First-principles data

| Formula | Symmetry | Theory | Remark | Formation energy [eV per atom] |
|---|---|---|---|---|
| MgMnO2 | P4/mmm | r²SCAN | not the ground state | -2.4 |